Simulation summary

We ran transition-state theory with Eckart tunneling on ωB97M-V//ωB97X-D3(BJ) on the gas-phase ligand exchange Pt(CH3)2(cod) + TiCl4 → Pt(CH3)(cod)Cl + Ti(CH3)Cl3 (cod: 1,5-cyclooctadiene) (remark: not checked against measurements) and found that its log10 of the rate constant in cm³ molecule⁻¹ s⁻¹ (100 °C, high-pressure limit) is -25.1, its log10 of the rate constant in cm³ molecule⁻¹ s⁻¹ (200 °C, high-pressure limit) is -23.3, its log10 of the rate constant in cm³ molecule⁻¹ s⁻¹ (300 °C, high-pressure limit) is -22.0 and its log10 of the rate constant in cm³ molecule⁻¹ s⁻¹ (400 °C, high-pressure limit) is -21.1.
When the gas-phase proton-transfer reaction SiHClI2 + HI → SiHI3 + HCl is calculated with transition-state theory with Eckart tunneling on PBE0-D3(BJ)//ωB97X-D3(BJ) (remark: the same calculation in ωB97M-V missed its lab check on rates), the log10 of the rate constant in cm³ molecule⁻¹ s⁻¹ (100 °C, high-pressure limit) is -34.1, the log10 of the rate constant in cm³ molecule⁻¹ s⁻¹ (200 °C, high-pressure limit) is -29.7, the log10 of the rate constant in cm³ molecule⁻¹ s⁻¹ (300 °C, high-pressure limit) is -26.8 and the log10 of the rate constant in cm³ molecule⁻¹ s⁻¹ (400 °C, high-pressure limit) is -24.8.
When the abstraction HfCl4(g) + GeH3(g) → HfCl3(g) + GeH3Cl(g) is calculated with transition-state theory with Eckart tunneling on r2SCAN-D4//ωB97X-D3(BJ) (remark: not checked against measurements; a lower saddle may exist; strong spin-orbit coupling is left out), the log10 of the rate constant in cm³ molecule⁻¹ s⁻¹ (100 °C, high-pressure limit) is -23.8, the log10 of the rate constant in cm³ molecule⁻¹ s⁻¹ (200 °C, high-pressure limit) is -21.6, the log10 of the rate constant in cm³ molecule⁻¹ s⁻¹ (300 °C, high-pressure limit) is -20.1 and the log10 of the rate constant in cm³ molecule⁻¹ s⁻¹ (400 °C, high-pressure limit) is -19.0.
When the gas-phase protolysis In(CH3)3 + HN(CH3)2 → In(N(CH3)2)(CH3)2 + CH4 is calculated with transition-state theory with Eckart tunneling on PW6B95-D3(BJ)//ωB97X-D3(BJ) (remark: the same calculation in ωB97M-V missed its lab check on rates), the log10 of the rate constant in cm³ molecule⁻¹ s⁻¹ (100 °C, high-pressure limit) is -23.7, the log10 of the rate constant in cm³ molecule⁻¹ s⁻¹ (200 °C, high-pressure limit) is -22.0, the log10 of the rate constant in cm³ molecule⁻¹ s⁻¹ (300 °C, high-pressure limit) is -20.8 and the log10 of the rate constant in cm³ molecule⁻¹ s⁻¹ (400 °C, high-pressure limit) is -19.9.